DFT results

Task: estimate the r2SCAN+D3(BJ) result for monoclinic Bi₃SbS₄Te₂ (Cm) (remark: doubtful: the cell and its end members may not have kept one structure).
Answer: ΔE_mix vs. R3m Bi₂S₂Te and R3m Sb₂S₂Te -7.857 meV/atom